First-principles data

* Sr₂CaAu₆ (space group No. 191): r2SCAN avg. Bader vol. (Sr) 18.4 Å3, avg. Bader vol. (Ca) 14.6 Å3, avg. Bader vol. (Au) 28.2 Å3
* CsCo₂Se₃ (space group No. 63): r²SCAN+rVV10 magnitude of e²qQ/h at the Co site 33.1 MHz, highest NQR transition frequency for Co 6.57 MHz
* NH₄V₃O₇ (space group No. 2): r²SCAN+U+rVV10 shifted to the HSE06 gap refractive index in the long-wavelength limit 2.21, electronic dielectric constant 4.89, index of refraction at 589 nm 2.47, static electronic birefringence 0.272, 589 nm birefringence 0.625, direct optical absorption onset E_onset at 1 μm⁻¹ 2.25 eV
* Ag₃NpSe₄ (space group No. 12): r2SCAN plasma frequency 2.98 eV, Fermi-surface rms average of vF 4.91 ×10⁵ m/s, figure of merit ρ0λ 28.6 ×10⁻¹⁶ Ω m², lowest plasma frequency ωp 1.91 eV, largest principal plasma frequency 4.30 eV, best-axis ρλ 15.0 ×10⁻¹⁶ Ω m²
* TaNb₅Sn₂ (space group No. 115): r2SCAN E_form -0.20 eV atom⁻¹
* Li₂Cu₂Br₅ (space group No. 2): r²SCAN+rVV10 shifted to the HSE06 gap direct optical absorption onset E_onset at 10 μm⁻¹ 0.80 eV, η_max of an ideal 0.5 μm thick solar cell (direct transitions only) 22.6 %
* ZnIn (space group No. 194): r2SCAN Zn 3d PDOS per atom integrated over occupied states 9.9, barycentre of the filled part of the Zn 3d band referenced to the Fermi energy -7.83 eV, In 5s PDOS per atom integrated over occupied states 1.5, barycentre of the filled part of the In 5s band referenced to the Fermi energy -5.17 eV, In 5p PDOS per atom integrated over occupied states 2.4, barycentre of the filled part of the In 5p band referenced to the Fermi energy -3.16 eV
* Nb₂VS₄ (space group No. 12): r2SCAN net magnetization 0.00 μB/atom
* Mg₆AuZn₅ (space group No. 10): r2SCAN plasma frequency 7.53 eV, Fermi-surface rms average of vF 11.4 ×10⁵ m/s, figure of merit ρ0λ 10.4 ×10⁻¹⁶ Ω m², lowest plasma frequency ωp 7.23 eV, largest principal plasma frequency 7.81 eV, best-axis ρλ 9.75 ×10⁻¹⁶ Ω m²
* CaCu₂BS₄ (space group No. 121): r2SCAN main component Vzz of the EFG tensor at S -9.52 ×10²¹ V/m², asymmetry parameter η of the S EFG tensor 0.43, magnitude of e²qQ/h at the S site 16.0 MHz, highest NQR transition frequency for S 8.24 MHz
* LaY₂Co₆ (space group No. 191): r2SCAN shear modulus of elasticity 44.0 GPa, Young modulus 115 GPa, Poisson ratio (ν) 0.31, density 6.76 g/cm³, bulk modulus −V(∂P/∂V) 96.1 GPa, universal anisotropy index A^U 0.28
* RbLiCdO₂ (space group No. 12): r2SCAN E_form -1.47 eV atom⁻¹
* InGa2Sb3 (space group Cc): r²SCAN+rVV10 energy above the convex hull 7 meV per atom, energy of cohesion 3.05 eV atom⁻¹, density 5.65 g/cm³, SOC-corrected formation energy -0.198 eV atom⁻¹
* AcPd2F8 (space group Immm): r2SCAN DOS at EF 0.17 per eV per atom
* SrGaAlS₄ (space group No. 125): HSE06 computed electronic band gap 3.74 eV
* LaYInGa (space group No. 99): r2SCAN incompressibility 59 GPa